Li2FeCoO4 in Imm2 | GGA-PBEsol | ΔEf -1.57 eV/atom
Ga2InPtLa in P4/nmm | GGA-PBEsol | DOS within ~0.4 eV of EF 0.445 states/eV per atom
Zr3Pt2AuAl3 in P-62m, (10-10) surface, 17.7 Å film | HSE12s | E_vac − EF 3.60 eV
PbTi4SiN2 in P2/m | BEEF-vdW (remark: doubtful: the cells may differ in a second way, such as a distortion that only some of them made, so their differences needn't come from the stated change) | DOS within ~0.4 eV of EF 0.591 states/eV per atom
ZnCPN in Fdd2 | r²SCAN | mean atomic volume 18.0 Å^3/atom
V2IrC in P63/mmc, (11-20) surface, 7.1 Å film | v2-sregTM | DOS within ~0.2 eV of EF 0.782 states/eV per atom
Bi2Sb2Ga2Te9 in C2/m, sheet, 1 layer | DFT-LDA | EA 4.61 eV
V2TaGe6 in C222, (001) face, 6.6 Å film | PBEsol+DMFT | maximum long-time d-shell magnetic moment in the paramagnetic phase 1.606 Bohr magnetons | largest instantaneous d-shell magnetic moment 2.450 Bohr magnetons | mass enhancement m*/m 2.242